Computed values

La₃Ni in Pnma, orthorhombic
functional: r2SCAN meta-GGA
cell volume per atom: 30 Å^3/atom